DFT results

Calculations on a sheet of SnGeSSe (P21/m) (2 layers) with rev-vdW-DF2 (remark: doubtful: the k-points may have missed a band edge, or a crossing of bands) yield an electron affinity of 4.01 eV.

With DFT (PBEsol), we obtain for the (001) facet of B-Ta<sub>2</sub>O<sub>5</sub> (C2/c) (8.1 Å thick layer) an electron affinity of 5.43 eV. In the lab, Ta2O5 (phase not stated) shows an electron affinity of 3.3 eV.

With WC, we obtain for the (100) facet of orthorhombic In<sub>3</sub>NAs<sub>2</sub> (Imm2) (6.0 Å thick layer) an electron affinity of 4.30 eV.

Calculations on a two-dimensional crystal of rhombohedral In<sub>2</sub>SeS (R3m) (1 ML) with DFT-LDA (remark: doubtful) yield an electron affinity of 4.77 eV.

Calculations on a (110) film of InSb (about 9 Å thick) with HSE06@PBE yield an electron affinity of 3.67 eV.

With r2SCAN+D3(BJ), we obtain for a two-dimensional crystal of monoclinic TiHf<sub>2</sub>S<sub>3</sub>Se<sub>3</sub> (Cm) (thickness of 2 layers) an electron affinity of 5.47 eV.

With DFT (PBE), we obtain for the (11-20) facet of rhombohedral Al<sub>4</sub>GaPSb<sub>4</sub> (R3m) (4.3 Å thick layer) an electron affinity of 3.48 eV.

Calculations on the (11-20) facet of rhombohedral Al<sub>2</sub>CTe (R3m) (3.6 Å thick layer) with WC yield an electron affinity of 3.46 eV.